First-principles data

Calculations on Zr2Be17 (R-3m) (relaxed using the r2SCAN functional) with PBEsol + Boltzmann transport with a constant mean free path (remark: the same calculation in r2SCAN missed its lab check) yield a Hall carrier density at 295 K from the absolute value of the average Hall coefficient of 11.1 ×10²² cm⁻³ and a Hall mobility at 295 K normalized to a 1 nm mean free path of 0.306 cm² V⁻¹ s⁻¹.